Simulation summary

- substrate-free brookite-type TiO2 film ((001) orientation, 6 cation layers), H2O adsorbed on both surfaces at 7 per 50 Å² each, indexed to lattice parameters 9.2, 5.4 and 5.1 Å: r2SCAN+rVV10 (remark: not checked against measurements) mean bond length in cation plane 1 from each surface, averaged over both sides 1.937 angstrom, mean bond length in cation plane 2 from each surface, averaged over both sides 1.945 angstrom, mean bond length in cation plane 3 from each surface, averaged over both sides 1.942 angstrom
- free-standing HfO2 slab (parent phase: polar orthorhombic Pca21, orientation: (101), cation layers: 12), P along [001], double-sided H2O adsorption (3 per face) with 1 H⁺ removed at P+ and re-adsorbed at P−, all per 36 Å² cell: r2SCAN+rVV10 (remark: not checked against measurements) mean cation–anion bond length in cation layer 1 (numbered from the positively polarized face) 2.091 angstrom, mean cation–anion bond length in cation layer 2 (numbered from the positively polarized face) 2.153 angstrom, mean cation–anion bond length in cation layer 3 (numbered from the positively polarized face) 2.129 angstrom, mean cation–anion bond length in cation layer 4 (numbered from the positively polarized face) 2.130 angstrom, mean cation–anion bond length in cation layer 5 (numbered from the positively polarized face) 2.131 angstrom, mean cation–anion bond length in cation layer 6 (numbered from the positively polarized face) 2.131 angstrom
- unsupported 2-cation-layer ZrO2 (001) slab cleaved from the monoclinic P21/c phase, O → 2 F substitution, 2 per 27 Å² on each side: r2SCAN+rVV10 (remark: not checked against measurements) mean bond length in cation plane 1 from each surface, averaged over both sides 2.096 angstrom
- unsupported 5-cation-layer Hf0.5Zr0.5O2 (111) slab cleaved from the monoclinic P21/c phase, ordered in alternate Hf and Zr planes, surface peroxide formed by adding 1 O per face to a 49 Å² cell: r2SCAN+rVV10 (remark: not checked against measurements) avg. bond length (cation layer no. 1 from the higher-vacuum-level surface) 2.123 angstrom, avg. bond length (cation layer no. 2 from the higher-vacuum-level surface) 2.130 angstrom, avg. bond length (cation layer no. 3 from the higher-vacuum-level surface) 2.131 angstrom, avg. bond length (cation layer no. 4 from the higher-vacuum-level surface) 2.129 angstrom, avg. bond length (cation layer no. 5 from the higher-vacuum-level surface) 2.126 angstrom
- a free-standing (010) film of 10 cation layers cut from β (C2/m) Ga2O3, indexed on a 12.2 × 3.0 × 5.8 Å cell, with 2 NH3 taken up on each face per 69 Å² cell: r2SCAN+rVV10 (remark: not checked against measurements) mean bond length in cation plane 1 from each surface, averaged over both sides 1.878 angstrom, mean bond length in cation plane 2 from each surface, averaged over both sides 1.927 angstrom, mean bond length in cation plane 3 from each surface, averaged over both sides 1.919 angstrom, mean bond length in cation plane 4 from each surface, averaged over both sides 1.930 angstrom, mean bond length in cation plane 5 from each surface, averaged over both sides 1.928 angstrom
- freestanding (0001)-oriented α-Al2O3 (corundum structure, R-3c) film 8 cation layers thick, indexed to lattice parameters 4.8, 4.8 and 13.0 Å, peroxo groups on both faces, from 1 added O per 20 Å² cell on each: r2SCAN+rVV10 (remark: not checked against measurements) mean bond length in cation plane 1 from each surface, averaged over both sides 1.811 angstrom, mean bond length in cation plane 2 from each surface, averaged over both sides 1.901 angstrom, mean bond length in cation plane 3 from each surface, averaged over both sides 1.900 angstrom, mean bond length in cation plane 4 from each surface, averaged over both sides 1.898 angstrom
- free-standing GeO2(001) (α-PbO2-type parent phase, Pbcn, No. 60, thickness of 3 cation layers), indexing cell: 4.3 × 5.3 × 4.8 Å, adsorbates: none: r2SCAN+rVV10 (remark: not checked against measurements; it may have no barrier to the lower form; only metastable) mean bond length in cation plane 1 from each surface, averaged over both sides 1.792 angstrom, mean bond length in cation plane 2 from each surface, averaged over both sides 1.875 angstrom
- freestanding (0001)-oriented film of wurtzite GaN (P63mc, 6 cation layers thick), (2×2) cell, NH2⁻(ads) on the (+) face, H⁺(ads) on the (−) face, 3 of each per 35 Å²: r2SCAN+rVV10 (remark: not checked against measurements) mean cation–anion bond length in cation layer 1 (numbered from the positively polarized face) 1.962 angstrom, mean cation–anion bond length in cation layer 2 (numbered from the positively polarized face) 1.950 angstrom, mean cation–anion bond length in cation layer 3 (numbered from the positively polarized face) 1.948 angstrom, mean cation–anion bond length in cation layer 4 (numbered from the positively polarized face) 1.948 angstrom, mean cation–anion bond length in cation layer 5 (numbered from the positively polarized face) 1.949 angstrom, mean cation–anion bond length in cation layer 6 (numbered from the positively polarized face) 1.937 angstrom